Calculated properties

With r²SCAN+rVV10, we obtain for Mo(CO)6 adsorbed on a full inhibitor layer of pivalic acid (bound by tBuCOOH + OH* → C5H9O2* + H2O; 2.8 per nm²), less one molecule per cell, on a-SiO2 with an OH site density of 4.1 sites/nm² (simulation cell cross-section 1.45 nm²) (remark: not checked against measurements; one patch of a glass that a learned potential made; the slab has a lower form) a molecular adsorption energy (negative if bound) of -0.66 eV.